First-principles data

| Formula | Space group | Case | Functional | Remark | Result |
|---|---|---|---|---|---|
| Ca$_{2}$CdCuGa$_{6}$ | No. 21 | - | HISS | - | volume 19.7 Å³/atom |
| Sn$_{2}$PtS$_{3}$Se$_{3}$ | No. 156 | at p = 2 GPa | HSE06+D3(BJ) | - | volume 20.6 Å³/atom |
| Zr3NbN4 | Pm-3m | - | PET-MAD-S 1.6 (machine-learned potential) | - | volume 11.8 Å³/atom |
| α-Zn2V2O7 | C2/c | -0.5% uniaxial strain along [001] | PBEsol | without LO-TO splitting | highest zone-center phonon 965 cm-1 |
| ordered CsLiTe$_{0.75}$Se$_{0.25}$ | No. 107 | - | r²SCAN | - | density 4.150 g/cm³; mean distance to the nearest neighbour 3.098 Å; lattice constant a 7.041 Å; lattice constant c 16.48 Å; mean distance from the Se site to its 4 nearest neighbours 2.702 Å |
| marcasite iron ditelluride | No. 58 | at p = 4.5 GPa | r²SCAN | - | calculated smallest direct gap 0.862 eV |
| Rb$_{2}$PdF$_{5}$ | No. 123 | biaxially strained by +2.4% in the (100) plane | r²SCAN | - | lowest optical phonon at the zone centre (negative if imaginary) 44.97 cm⁻¹ |
| Sr2RuGaN | P4/mmm | - | optB88-vdW | - | density of states within about 0.2 eV of the Fermi level 0.444 states/eV per atom |